DFT results

We ran PET-OMAD-S (machine-learned potential) on In2GaAlSbAs3 (Pmm2) (ε_[010] = +1%, uniaxial) and found that its E(ε) − E(0) is 0.578 meV/atom and its longitudinal stress in uniaxial tension (+) or compression (−) is 0.702 GPa. When cubic perovskite BaTiO3 (biaxially strained by -3% in the (110) plane) is calculated with rigid-ion Morse (force field), the E(ε) − E(0) is 26.73 meV/atom and the mean in-plane stress (negative in compression) is -11.63 GPa. We ran r²SCAN on ordered W0.5Mo0.5 (Ama2) (ε_[010] = +1.2%, uniaxial) and found that its E(ε) − E(0) is 1.879 meV/atom and its longitudinal stress in uniaxial tension (+) or compression (−) is 3.208 GPa. We ran PET-MAD-S 1.6 (machine-learned potential) on SbTiNbO6 (P-1) (biaxially strained by +1% in the (001) plane) and found that its E(ε) − E(0) is 1.492 meV/atom and its mean in-plane stress (negative in compression) is 1.926 GPa. We ran PET-OMAD-S (machine-learned potential) on SrAu2 (P6/mmm) (biaxially strained by -1.5% in the (0001) plane) and found that its E(ε) − E(0) is 5.540 meV/atom and its mean in-plane stress (negative in compression) is -2.486 GPa. We ran PBE+D3(BJ) on LiOH (P4/nmm) (ε_[110] = -0.8%, uniaxial) and found that its E(ε) − E(0) is 0.208 meV/atom and its longitudinal stress in uniaxial tension (+) or compression (−) is -0.642 GPa. We ran DFT-LDA on CdSnO3 (C2/m) (biaxially strained by +2% in the (010) plane) and found that its E(ε) − E(0) is 6.939 meV/atom and its mean in-plane stress (negative in compression) is 4.076 GPa. We ran GGA-PBE on wurtzite BP (P63mc) (+1% biaxial strain in the (0001) plane) and found that its E(ε) − E(0) is 3.222 meV/atom and its mean in-plane stress (negative in compression) is 4.369 GPa. We ran SevenNet-0 (machine-learned potential) on CaTiSiO5 (C2/c) (+3% biaxial strain in the (100) plane) and found that its E(ε) − E(0) is 18.78 meV/atom and its mean in-plane stress (negative in compression) is 8.023 GPa. When Pb2TiNbO6 (P4/mmm) (-3% uniaxial strain along [110]) is calculated with MACE-MPA-0 (machine-learned potential), the E(ε) − E(0) is 6.477 meV/atom and the longitudinal stress in uniaxial tension (+) or compression (−) is -5.251 GPa. We ran GGA-PBEsol on NiGe2 (Cmce) (biaxially strained by +2% in the (001) plane) (remark: doubtful) and found that its E(ε) − E(0) is 8.585 meV/atom. We ran rev-vdW-DF2 on beta-P4S5 (+3.6% shear, axes [100] and [010]) and found that its E(ε) − E(0) is 1.008 meV/atom and its stress in shear is 0.395 GPa. We ran GGA-PBE on GaN (+1.5% shear, axes [1-100] and [0001]) and found that its E(ε) − E(0) is 0.749 meV/atom and its stress in shear is 1.344 GPa. We ran Stillinger-Weber (force field) on ordered Cd0.25Zn0.75Se (Pmm2) (biaxially strained by +1.2% in the (100) plane) and found that its E(ε) − E(0) is 2.529 meV/atom and its mean in-plane stress (negative in compression) is 1.402 GPa. We ran DFT-LDA on ScGeBi3Se7 (P3m1) (+3.6% shear strain between [0001] and [11-20]) and found that its E(ε) − E(0) is 2.266 meV/atom and its stress in shear is 0.718 GPa. We ran r²SCAN on CdTe (ε_[111] = -1.2%, uniaxial) and found that its E(ε) − E(0) is 0.928 meV/atom and its longitudinal stress in uniaxial tension (+) or compression (−) is -0.608 GPa. We ran WC on wurtzite LiF (+2% biaxial strain in (11-20), no Poisson relaxation) and found that its E(ε) − E(0) is 2.069 meV/atom and its mean in-plane stress (negative in compression) is 2.076 GPa. When CuPt-ordered InP0.5As0.5 (R3m) (+2% biaxial strain in (0001), no Poisson relaxation) is calculated with GGA-PBE, the E(ε) − E(0) is 8.800 meV/atom and the mean in-plane stress (negative in compression) is 2.370 GPa. We ran MACE-MPA-0 (machine-learned potential) on CdIn2Se4 (I-42m) (-2.4% biaxial strain in the (001) plane) and found that its E(ε) − E(0) is 4.715 meV/atom and its mean in-plane stress (negative in compression) is -1.074 GPa. When AgAl3 (C2/m) (biaxially strained by -0.8% in the (001) plane) is calculated with EAM (force field), the E(ε) − E(0) is 0.949 meV/atom and the mean in-plane stress (negative in compression) is -1.175 GPa. When In5AlP6 (P-4m2) (+2.4% uniaxial strain along [001], other dimensions held) is calculated with GFN1-xTB (tight binding), the E(ε) − E(0) is 4.019 meV/atom and the longitudinal stress in uniaxial tension (+) or compression (−) is 2.074 GPa. When MgZnO2 (P3m1) (+1.5% biaxial strain in the (11-20) plane, other dimensions held) is calculated with PET-MAD-S 1.6 (machine-learned potential), the E(ε) − E(0) is 4.599 meV/atom and the mean in-plane stress (negative in compression) is 4.073 GPa. We ran PET-OMat-S (machine-learned potential) on HfTiNb2N4 (P2/m) (ε_[001] = +1%, uniaxial) and found that its E(ε) − E(0) is 0.789 meV/atom and its longitudinal stress in uniaxial tension (+) or compression (−) is 2.371 GPa. We ran GGA-PBE on Ba4Hf2ZrTiO12 (I4mm) (ε_[100] = -1.5%, uniaxial) and found that its E(ε) − E(0) is 2.762 meV/atom and its longitudinal stress in uniaxial tension (+) or compression (−) is -3.986 GPa. When NiPt (P-6m2) (+2.4% uniaxial strain along [0001]) is calculated with r²SCAN (remark: doubtful), the E(ε) − E(0) is 6.801 meV/atom. We ran PET-OMat-S (machine-learned potential) on Fe7Co (Im-3m) (+2.4% biaxial strain in (001), no Poisson relaxation) and found that its E(ε) − E(0) is 14.19 meV/atom and its mean in-plane stress (negative in compression) is 7.976 GPa. We ran PET-OMat-S (machine-learned potential) on a nanosheet of SnO (+3% uniaxial strain along the shortest lattice vector) and found that its E(ε) − E(0) is 0.311 meV/atom and its 2D uniaxial stress σ (positive in tension) is 0.181 N/m. We ran SevenNet-l3i5 (machine-learned potential) on ZrTi6N7 (C2/m) (-1.5% biaxial strain in the (001) plane) and found that its E(ε) − E(0) is 7.470 meV/atom and its mean in-plane stress (negative in compression) is -8.116 GPa. When ordered AlP0.875As0.125 (R3m) (biaxially strained by -0.75% in the (0001) plane) is calculated with PET-OMAD-S (machine-learned potential), the E(ε) − E(0) is 1.254 meV/atom and the mean in-plane stress (negative in compression) is -1.313 GPa. When CoFe (Cmm2) (biaxially strained by +3% in the (010) plane) is calculated with MEAM (force field), the E(ε) − E(0) is 23.34 meV/atom and the mean in-plane stress (negative in compression) is 10.22 GPa. When CdZnSn2O6 (R3) (biaxially strained by +1% in the (0001) plane) is calculated with SevenNet-0 (machine-learned potential), the E(ε) − E(0) is 2.164 meV/atom and the mean in-plane stress (negative in compression) is 2.721 GPa. When CrSi2-type TaGe2 (ε_[0001] = +1%, uniaxial) is calculated with SevenNet-0 (machine-learned potential), the E(ε) − E(0) is 1.083 meV/atom and the longitudinal stress in uniaxial tension (+) or compression (−) is 2.146 GPa.